crystal; case; theory; remark; log10[uptake rate on Mo(110) / uptake rate on SiO2] at 250 °C
clean Mo(110) compared with amorphous SiO2 with an OH density of 4.1 nm⁻²; "initial uptake of MoO2Cl2 after the inhibitor hexamethyldisilazane (100 Pa; a full layer wherever it stays), precursor pressure of 10 Pa"; transition-state theory on rev-vdW-DF2//r2SCAN+rVV10 (no better than guessing on published processes); "this method missed its lab check on sticking probabilities; first steps on ideal surfaces, not a film's selectivity; one patch of a glass that a learned potential made; the reference surface relaxed to a lower form; the slab has a lower form; this approach missed its lab check on selectivity"; 14.7